Simulation summary

At the GGA-PBEsol level, SrCaCu2O4 in P4/mmm shows a density of states N(E) averaged over approximately E_F ± 0.2 eV of 0.177 states/eV per atom.
According to HSE, HgZn4Se4Te in Imm2 (-1.2% (001) biaxial strain) has a theoretical energy band gap of 1.3 eV.
At the SevenNet-l3i5 (machine-learned potential) level, HgZnSe2 in P3m1 shows an incompressibility of 47 GPa.
According to PET-OMat-S (machine-learned potential), NaCrSSe in R3m has a formation enthalpy of -0.9 eV/atom.
Experimentally, ZrSiO4 (amorphous) has a band gap of 6.0 eV. According to GW (G₀W₀@PBE), ZrSiO4 in Cmmm has a theoretical energy band gap of 3.2 eV.
At the MACE-MPA-0 (machine-learned potential) level, InScN2 in P3m1 shows a Hill-averaged shear modulus G_H of 101.7 GPa, a Young's modulus E in the Hill approximation of 254.3 GPa, an elastic stiffness constant C11 of 341.5 GPa, an elastic stiffness constant C12 of 110.6 GPa, an elastic stiffness constant C13 of 79.34 GPa and an elastic stiffness constant C33 of 310.5 GPa.
According to r2SCAN+D4, rhombohedral LaGaO3 in R-3c (remark: doubtful) has a hole conductivity effective mass (directional harmonic mean) of 1.288 m_e.
According to PBE+D3(BJ), In2SeS in P-3m1 has an electron band mass of 0.10 m_e.